Calculated properties

LiCdSeI (R3m) / DFT (PBEsol) / reciprocal of the direction-averaged inverse hole effective mass 0.312 m_0 / Hill shear modulus 9.49 GPa / modulus of elasticity (Hill average) 25.76 GPa / elastic modulus C11 52.57 GPa / elastic modulus C12 27.14 GPa
Li2RuIn (F-43m) / DFT (LDA) / computed electronic band gap 0.00 eV
NbWIr2 (Pmmm) / hybrid DFT (HSE06) / computed electronic band gap 0.00 eV
VW (Cmme) / PET-OMAD-S (machine-learned potential) / atomic volume 14.4 Å^3/atom
ZrTi3Si4 (Cm), +2% uniaxial strain along [100], other dimensions held / hybrid DFT (HSE06) / DOS near EF (about ±0.2 eV) 0.245 states/eV per atom / strain energy Es 4.431 meV per atom / uniaxial stress (tension positive) 4.584 GPa
W2GaSi3 (P4mm) / hybrid DFT (HSE06) (remark: doubtful: it includes the strain energy of another functional's geometry) / heat of formation -0.23 eV/atom
CaPtSn2Si (I4mm) / DFT (PBEsol) / DOS near EF (about ±0.2 eV) 0.265 states/eV per atom / Hill shear modulus 25.57 GPa / modulus of elasticity (Hill average) 69.47 GPa / elastic modulus C11 109.2 GPa / elastic modulus C12 58.99 GPa / elastic modulus C13 71.28 GPa
BeAg2SnSe4 (I-4) / hybrid DFT (HSE06) / a-axis length 5.998 Å / length of lattice vector c 10.94 Å / ρ 5.562 g/cm^3 / mean nearest-neighbour distance 2.389 Å / average Se nearest-neighbor distance 2.243 Å
InGaAsP (P-4m2) / GFN1-xTB (tight binding) / atomic volume 24.5 Å^3/atom
RhPt5 (C2/m), +3.6% uniaxial strain along [100] / DFT (PBEsol) / DOS near EF (about ±0.2 eV) 1.855 states/eV per atom / strain energy Es 11.79 meV per atom / uniaxial stress (tension positive) 6.909 GPa
GaAl5P5As (Cm) / PET-OMat-S (machine-learned potential) / lowest zone-center optical phonon frequency (negative if imaginary) 80.35 cm^-1
CuAgGeS2Te (Cm), +1.5% biaxial strain in the (010) plane / DFT (r2SCAN) / a-axis length 13.18 Å / b-axis length 3.970 Å / length of lattice vector c 5.926 Å / ρ 5.164 g/cm^3 / mean nearest-neighbour distance 2.365 Å / minimum first-shell distance around Ge 2.221 Å
Sc4In2AsTe (Cmmm) / PET-OMat-S (machine-learned potential) / Hill shear modulus 13.31 GPa / modulus of elasticity (Hill average) 37.06 GPa / Poisson's ratio from the Hill-averaged bulk and shear moduli 0.392 / polycrystalline longitudinal sound velocity 3.795 km/s / vt (polycrystal) 1.599 km/s / θD from elastic constants 185.6 K
InB3N4 (P-43m), +1% biaxial strain in the (111) plane / hybrid DFT (HSE06) / computed min. direct gap 4.564 eV
TaNb2W2V (Cmmm) / DFT (PBEsol) / bulk modulus B0 228 GPa
SrZr2Pt2 (I4/mmm) / HSE12s / DOS near EF (about ±0.2 eV) 0.476 states/eV per atom
TiSe2I2 (C2/m), on the lattice of ZrSe2I2 / DSH / computed min. direct gap 2.310 eV
Cu2GaBTe4 (I-4) / DFT (r2SCAN) / reciprocal of the direction-averaged inverse hole effective mass 0.266 m_0 / frequency of the highest optical mode at Γ in the computed cell 481.1 cm^-1
Ga2AsPS6Se2 (P1) / r2SCAN+D3(BJ) (remark: doubtful: it includes the strain energy of another functional's geometry) / heat of formation -0.46 eV/atom
Cu5NiCo2 (I4/mmm) / DFT (PBEsol) / bulk modulus B0 186 GPa
Hf3ZrO2S2 (P3m1) / DFT (PBEsol) / computed electronic band gap 0.00 eV
Ti4ZnInO2 (P-6m2), +2.4% biaxial strain in the (10-10) plane / PBEsol+DMFT / maximum PM-phase persistent d-shell moment 0.253 Bohr magnetons / maximum short-time (τ = 0) d-shell moment 1.647 Bohr magnetons / QP mass enhancement 1.306
magnesium pyrovanadate (C2/m) / PET-OMAD-S (machine-learned potential) (remark: without LO-TO splitting) / top zone-centre optical mode 895 cm^-1
HfZr2GeO8 (I-42m) / DFT (PBEsol) / atomic volume 10.8 Å^3/atom
SrHgSn (P63mc) / BEEF-vdW / DOS near EF (about ±0.2 eV) 0.200 states/eV per atom
LiCd2AlSe4 (I-4), at 2 GPa / hybrid DFT (HSE06) / computed min. direct gap 2.792 eV
RaInO6I (P312) / DFT (r2SCAN) / computed electronic band gap 2.82 eV
AgFe2IO6 (R3) / LDA+U / max. atomic spin moment ms 4.089 Bohr magnetons
TiCu2Ge (P4/mmm) / DFT (PBEsol) / elastic modulus C13 112.4 GPa / elastic modulus C33 187.8 GPa / elastic modulus C44 73.47 GPa / orientationally averaged unscreened plasma frequency 4.337 eV / ab-plane unscreened plasma frequency 4.509 eV / c-axis Drude plasma frequency 3.970 eV
Rb3K2AgO2Te (P-4m2) / DFT (PBEsol) / electron effective mass m* 0.52 m_0
In2GaAl2Sb5 (R3m) / HISS / computed electronic band gap 0.92 eV
Sc3Zr (Pmm2) / SOGGA / DOS near EF (about ±0.2 eV) 1.690 states/eV per atom / average electron speed at the Fermi level 1.816 10⁵ m/s / orientationally averaged unscreened plasma frequency 3.120 eV / mean ρ0 × λ over crystal directions 12.47 10⁻¹⁶ Ω m²